DFT results

Al2NCl, two-dimensional crystal | PBEsol | CBM depth below vacuum: 2.99 eV
SiV2MoO10, sheet, +0.75% uniaxial strain in its plane, at right angles to a shortest lattice vector | PBEsol | CBM depth below vacuum: 6.33 eV